DFT results

We ran r2SCAN meta-GGA on the 119Sn Mössbauer resonance in tetragonal ScRh₂Sn (#139) and found that its δ(Sn) relative to CaSnO₃ or SnO₂ is 1.38 mm/s, its quadrupole splitting ΔE_Q of Sn is 0.09 mm/s, its main component V_zz of the EFG tensor at Sn is -1.14 ×10²¹ V/m² and its electric field gradient asymmetry η at the tin nucleus is 0.00. When Ca5MgIn6 (Immm) is calculated with r2SCAN meta-GGA, the mean Ca Bader volume is 15.6 Å3, the mean Mg Bader volume is 8.4 Å3 and the mean In Bader volume is 40.2 Å3. When monoclinic KNa₂Tl₃I₆ (#12) is calculated with r2SCAN+rVV10, the calculated SOC-corrected minimum direct gap is 2.83 eV. We ran r2SCAN+rVV10 on NaBiIn2Cl6 (P21/c) and found that its average QTAIM charge of Na is 0.88 e, its average QTAIM charge of Bi is 1.76 e, its average QTAIM charge of In is 0.81 e and its average QTAIM charge of Cl is -0.71 e. We ran r2SCAN meta-GGA on Zr₂CSe MAX phase and found that its Zr–C nearest-neighbor distance is 2.34 angstrom and its Zr–Se nearest-neighbor distance is 2.79 angstrom. When rhombohedral MnCo₂Zn₂ (#166) is calculated with r2SCAN meta-GGA, the manganese 3d occupation number per atom is 5.8, the band center ε_3d − E_F of occupied Mn states is -2.34 eV, the cobalt 3d occupation number per atom is 8.0, the band center ε_3d − E_F of occupied Co states is -2.01 eV, the zinc 3d occupation number per atom is 10 and the band center ε_3d − E_F of occupied Zn states is -7.42 eV. When tetragonal YMgRh₂ (#123) is calculated with r2SCAN meta-GGA, the main component V_zz of the EFG tensor at Rh is -7.52 ×10²¹ V/m² and the electric field gradient asymmetry η at the rhodium nucleus is 0.70. We ran r2SCAN meta-GGA on tetragonal HfNi₁₅Si₄ (#123) and found that its DOS at the Fermi level is 0.46 per eV per atom. When monoclinic BaZn₂H₆ (#12) is calculated with r2SCAN meta-GGA, the Zn–H nearest-neighbor distance is 1.58 angstrom and the Ba–H nearest-neighbor distance is 2.73 angstrom. When monoclinic C₈H₂₂I₆N₂Pb (#14) is calculated with r2SCAN shifted to the HSE06 gap + SOC, the calculated absorption onset energy minus bandgap is 0.00 eV, the direct absorption edge (α = 10 μm⁻¹) is 2.87 eV, the optical absorption coefficient for vertical transitions at a wavelength of 589 nm is 1.4 per μm and the maximum theoretical PV efficiency for a 0.5-micrometer-thick absorber (direct absorption only) is 19.6 %. When orthorhombic Y₂ZrSe₅ (#63) is calculated with r2SCAN+rVV10, the energy offset between the first and second valence bands is 0.68 eV. When monoclinic Na₂MnTiS₄ (#10) is calculated with r2SCAN meta-GGA, the formation energy from the elements is -1.40 eV/atom. We ran r2SCAN meta-GGA on tetragonal TiPd₂Ag (#123) and found that its DOS at the Fermi level is 0.57 per eV per atom. We ran r2SCAN meta-GGA on Ca4PdGa3 (Pmm2) and found that its elastic constant C11 is 44.0 GPa, its elastic constant C12 is 34.4 GPa, its elastic constant C13 is 32.5 GPa, its elastic constant C22 is 87.0 GPa, its elastic constant C23 is 24.2 GPa and its elastic constant C33 is 65.4 GPa. When orthorhombic LaZn (#62) is calculated with r2SCAN meta-GGA, the ρ × λ (worst axis) is 31.1 ×10⁻¹⁶ Ω m². We ran r2SCAN meta-GGA on monoclinic Ac₂O₂(SO₄) (#15) and found that its electron effective mass at 6° from the normal to the bc plane is 0.44 m_e, its electron effective mass m_e* at 6° from c is 0.47 m_e and its b-axis electron effective mass is 0.51 m_e.